{"formula": "TaW₂N₃", "sg": "P6̄2c, No. 190", "xc": "DFT (r2SCAN)", "density of states within about 0.4 eV of the Fermi energy [states/eV per atom]": 0.448}
{"formula": "Al8C3Sn3", "sg": "C2/m", "xc": "PBE+D3", "remark": "doubtful: the k-mesh, or the interpolation on it, may be too coarse", "density of states within about 0.4 eV of the Fermi energy [states/eV per atom]": 0.257}
{"formula": "WNbSi₄", "sg": "Cmme, No. 67", "xc": "DFT (r2SCAN)", "density of states within about 0.4 eV of the Fermi energy [states/eV per atom]": 0.238}
{"formula": "GaAl5N4As2", "sg": "P3m1", "case": "+1.5% biaxial strain in the (0001) plane", "xc": "DFT (PBE)", "density of states within about 0.4 eV of the Fermi energy [states/eV per atom]": 0.101, "strain energy E_s [meV per atom]": 4.267, "mean in-plane stress (negative in compression) [GPa]": 3.051}
{"formula": "ordered W₀.₂₅Mo₀.₇₅Te₂", "sg": "Pm, No. 6", "case": "P = 8 GPa", "xc": "optB88-vdW", "density of states within about 0.4 eV of the Fermi energy [states/eV per atom]": 0.338}
{"formula": "HfZr₂TiS₈", "sg": "Pmm2, No. 25", "xc": "SCAN", "remark": "doubtful", "density of states within about 0.4 eV of the Fermi energy [states/eV per atom]": 0.285, "spin polarization P close to the Fermi level [%]": 24.25}
{"formula": "Ta₃FeS₆", "sg": "P6₃22, No. 182", "xc": "DFT (r2SCAN)", "density of states within about 0.4 eV of the Fermi energy [states/eV per atom]": 0.229, "spin polarization P close to the Fermi level [%]": 28.81, "largest local magnetic moment (spin contribution) [μB]": 0.952}
{"formula": "Co3Ni2Cu3Al8", "sg": "Pmm2", "case": "at 10 GPa", "xc": "DFT (r2SCAN)", "density of states within about 0.4 eV of the Fermi energy [states/eV per atom]": 0.297, "spin polarization P close to the Fermi level [%]": 11.93, "largest local magnetic moment (spin contribution) [μB]": 0.637}
{"formula": "CsOs2O6", "sg": "Fd-3m", "case": "+3% biaxial strain in the (001) plane", "xc": "DFT (PBE)", "density of states within about 0.4 eV of the Fermi energy [states/eV per atom]": 0.657, "strain energy E_s [meV per atom]": 20.32, "mean in-plane stress (negative in compression) [GPa]": 6.915}
{"formula": "Sn3Si3C2Ge4", "sg": "Pmm2", "case": "-2% biaxial strain in the (100) plane", "xc": "DFT (r2SCAN)", "density of states within about 0.4 eV of the Fermi energy [states/eV per atom]": 0.097, "strain energy E_s [meV per atom]": 8.488, "mean in-plane stress (negative in compression) [GPa]": -3.124}
{"formula": "TiNb₅C₃N₃", "sg": "Cm, No. 8", "case": "(010) biaxial strain, ε = -2.4%", "xc": "DFT (PBEsol)", "density of states within about 0.4 eV of the Fermi energy [states/eV per atom]": 0.380}
{"formula": "W₂Nb₂S₃Se₅", "sg": "Pm, No. 6", "xc": "GFN1-xTB (tight binding)", "density of states within about 0.4 eV of the Fermi energy [states/eV per atom]": 0.518}